DFT results

Compound  Space group  Case  Functional  Remark  Result
silicon  -  Te(Si)-Ga(Si) associate, charge 0, spin 1/2, about C3v symmetry, nucleus: Si with 4 Si at 2.35 to 2.36 Å, 5.77 Å from the atom with the most spin, mean of 6 alike  r2SCAN on HSE06 geometries  the cell is far too small for this state; sensitive to the k-mesh  net spin on the atom (in its Voronoi cell) 0.007 electrons
a-Na2Si2O5  -  reaction Na-O + NH3 → Na-NH2 + H-O of one molecule with one Na-O bond, one 2.2 Å target bond screened for a low TS and a low product, attacked Na coordinated by 3 O, leaving O coordinated by 1 Si and 2 Na at 87° and 145° to the bond  r2SCAN+rVV10  not checked against measurements; a learned potential made the glass; other bonds change too; the search is unsure in glasses with a metal; includes a lasting rearrangement of the glass  energy of the molecule beside the bond before it reacts (relative to the free gas and the empty glass) -0.65 eV
the aqueous oxidation of the Ge-Si bond of GeH(SiH3)(OH)-SiH3 (a cluster model of SiGe) by ClO⁻  -  3 further explicit waters, etchant at 1 mol/L, multistep oxidation  r2SCAN-D4/SMD//B3LYP-D4  this method missed its lab check; the change with temperature is unreliable; only the oxidant's O transfer was searched, and its Cl transfer may be much faster; ωB97M-V's barriers for Ge and SiGe are far above those from measured etch rates  log10 of the Eyring rate per bond in s⁻¹ (80 °C, 1 mol/L of etchant) 5.8
initially bare Cu(111), then modified (added O: 6.1 per nm²)  -  recoil ejection of O from the surface, kick along the outward normal to the O atom, which has 3 O-Cu bonds to the surface and is outermost, 0.66 nm² cell at 0 K, one trajectory after a recoil of 4.79 eV  r2SCAN molecular dynamics  -  rise of the O (at 7.44 fs) 0.53 Å; rise of the O (at 17.3 fs) 1.06 Å; rise of the O (at 31.3 fs) 1.58 Å; rise of the O (at 49.21 fs) 2.04 Å; rise of the O (at 76.21 fs) 2.54 Å
one Se atom on free-standing graphene with a trivacancy  -  permeation TS  HSE06-D3(BJ) on r2SCAN+rVV10 geometries  bonds of the sheet break open  net spin moment 2 μB
cleavage of the Si-N bond of SiF3-N(SiH3)2, a silicon nitride model cluster, by H₂O with acetic acid assistance in water  -  plus 3 explicit H2O, etchant conc. 1 M, proceeding associatively  PBE0-D3(BJ)/SMD//B3LYP-D4  this method missed its lab check  Gibbs energy of the fourth transition state relative to the separated reactants (Si-N breaks, 25 °C) 15.4 kJ/mol; Gibbs energy of the product complex relative to the separated reactants (25 °C) -11.9 kJ/mol
amorphous In-Ga-Zn oxide (In:Ga:Zn = 1:3:6)  -  Ga atom (bonded to 4 O; 3.97 Å from the defect) at an O vacancy (charge +2; the missing O was bonded to 4 Zn; nearest metals Zn at 2.4 Å, Zn at 2.8 Å, Zn at 3.0 Å, Zn at 3.1 Å and Ga at 3.6 Å)  HSE06 on r2SCAN geometries  such values missed their lab check; a learned potential made the glass; includes a lasting rearrangement of the glass; the sign means little, as η is near 1  quadrupole coupling C_Q of ⁷¹Ga 9.4 MHz
oxidation of the Ge–Si bond in GeH(SiH3)(OH)-SiH3 (a cluster model of SiGe) by aqueous H2O2 in the presence of NH3  -  3 additional explicit water molecules, 1 M preassociated etchant, stepwise oxidation  ωB97M-V/SMD//B3LYP-D4  this method missed its lab check  Gibbs energy of the reactant complex relative to the separated reactants (25 °C) 22.4 kJ/mol; Gibbs energy of the first transition state relative to the separated reactants (Si-O forms and H transfer, 25 °C) 54.3 kJ/mol; Gibbs energy of the intermediate relative to the separated reactants (with the bond whole, 25 °C) 40.9 kJ/mol; Gibbs energy of the second transition state relative to the separated reactants (Ge-O forms, Ge-Si breaks, O-O breaks and 2 H transfers, 25 °C) 65.8 kJ/mol; Gibbs energy of the product complex relative to the separated reactants (25 °C) -418.9 kJ/mol
Ga atom dissolved interstitially in amorphous Ta2O5  -  E_F = (E_VBM + E_CBM)/2  DD-PBE0 on r2SCAN geometries  not checked against measurements; a learned potential made the glass  most stable charge state 3 e
germanium  Fd-3m  ordered alloy with oxygen at a site fraction x = 1/16 on the germanium sublattice, [111] tensile test of neutral orthorhombic Imm2 Ge15O, all but the axial stress relaxed  DFT-r2SCAN  the cell distorts with no load, and only one orientation of that was followed  transverse strain (along [01-1], at 15% tensile strain) -1.5 %; transverse strain (along [01-1], at 17.5% tensile strain) -1.6 %; transverse strain (along [01-1], at 20% tensile strain) -1.8 %; transverse strain (along [01-1], at 22.5% tensile strain) -1.7 %
amorphous Ga-Zn oxide (Ga:Zn = 2:1)  -  Ga atom (neighbours O at 1.89, 1.91, 1.92, 1.99 and 2.10 Å; nearest metal Zn at 2.73 Å; 3.94 Å from the defect) at an O vacancy (charge +2; the missing O was bonded to 2 Ga and 1 Zn; nearest metals Ga at 1.9 Å, Ga at 2.0 Å, Zn at 2.0 Å, Zn at 3.2 Å and Ga at 3.3 Å)  LAK ΔSCF on r2SCAN geometries  not checked against measurements; a learned potential made the glass; includes a lasting rearrangement of the glass; without the cell's charged background, about 0.2 eV higher per unit of positive charge  core-level Ga 2p binding-energy shift (relative to its element's mean in the defect-free film) 0.22 eV
reaction Si2H6* → 2 SiH3* on Si-terminated IrSi(011) (axes b < a < c) precovered with 2.5 CH2CHCH2 per nm²  -  periodic surface cell of 1.57 square nanometres  r2SCAN+rVV10//rev-vdW-DF2  the same calculation in rev-vdW-DF2 missed its lab check on clean surfaces' barriers; the path may rise further; any barrier to entering the layer is left out; only an estimate, as no saddle converged  energy of the transition state relative to the gas-phase reactant -0.20 eV